Calculated properties

r²SCAN+rVV10 gives a-In–Se–S (15 at.% In, 66 at.% Se and 19 at.% S) (remark: a learned potential made the glass) a harmonic heat capacity (500 K) of 0.324 J/(g K) and a harmonic heat capacity (600 K) of 0.326 J/(g K). r²SCAN gives amorphous Fe–Co–B alloy (58 at.% Fe, 7 at.% Co and 35 at.% B) (remark: a learned potential made the glass) a harmonic heat capacity (500 K) of 0.569 J/(g K) and a harmonic heat capacity (600 K) of 0.583 J/(g K).